crystal, space group, system, theory, remark, E_f [eV]
SiSn, C2, "neutral Sn vacancy (site 3 of 3), 30-atom cell, Sn-rich", vdW-DF3-opt2, doubtful: it includes the strain energy of another functional's geometry, 1.83
Rb2As3, #69, "neutral As interstitial, 30-site supercell, μ_As at the As-rich limit", r²SCAN, -, 1.14
gold, #166, "neutral interstitial O atom, 27-atom supercell, referenced to the pure elements", r2SCAN+D3(BJ), doubtful, 1.42
MoTaHf2Si2, #31, "neutral Si-site vacancy (next to 5 Hf, 1 Mo and 3 Ta), 24-atom supercell, referenced to the pure elements", SCAN+rVV10, doubtful: it includes the strain energy of another functional's geometry, 4.39
ordered In0.4Ga0.6P, #5, "neutral P-site vacancy (site 1 of 3), 30-atom supercell, referenced to the pure elements", MACE-MPA-0+D3(BJ) (machine-learned potential), -, 1.97
Au4Zn3In, P4/mmm, "neutral Zn vacancy (site 2 of 3), 32-atom cell, from the pure elements", r²SCAN, -, 0.38
TiCo2Ni, P4/mmm, "neutral Co vacancy, 32-atom cell, from the pure elements", r2SCAN+rVV10, doubtful: it includes the strain energy of another functional's geometry, 2.12
Sr4GeTeI2, #10, "neutral I-site vacancy (site 1 of 2), 32-atom supercell, referenced to the pure elements", r²SCAN, -, 3.89
SnTaS2Se2, #164, "neutral Se-site vacancy, 24-atom supercell, referenced to the pure elements", MACE-MPA-0 (machine-learned potential), doubtful: it includes the strain energy of another functional's geometry, 1.87
ThPdPb, F-43m, "neutral Pd vacancy, 24-atom cell, from the pure elements", HSE06, doubtful: it includes the strain energy of another functional's geometry, 2.42
Ga3Y4Mg, #123, "neutral Mg-site vacancy, 32-atom supercell, referenced to the pure elements", r2SCAN-L, doubtful: it includes the strain energy of another functional's geometry, 0.40
PdRh3Sr2Ge4, #115, "neutral Ge interstitial, 30-atom supercell, referenced to the pure elements", PET-OMAD-S (machine-learned potential), -, 1.92
TiIrSi, P31m, "neutral Si vacancy (next to 6 Ir and 3 Ti), 27-atom cell, from the pure elements", rev-vdW-DF2, doubtful: it includes the strain energy of another functional's geometry, 2.14
NiPdScMg, #216, "neutral Pd-site vacancy, 32-atom supercell, referenced to the pure elements", r2SCAN+rVV10, -, 1.85
Co3TbB2, #191, "neutral Tb-site vacancy, 36-atom supercell, referenced to the pure elements", r²SCAN, doubtful: it includes the strain energy of another functional's geometry, 3.94
VTiTa3C5, #160, "neutral Ta-site vacancy (site 2 of 3), 40-atom supercell, referenced to the pure elements", GGA-PBEsol, -, 6.08